We ran HSE on the Gd 3d5/2 level in gadolinium tantalate in P2/c and found that its EB measured from E_VBM is 1179.47 eV.